First-principles data

With r²SCAN, we obtain for the neutral point defect V_{Cs} (8-fold site) in Cs2PSe5 in P-1 (supercell size: 32 atoms, reference: pure elements) a defect formation energy of 3.96 eV.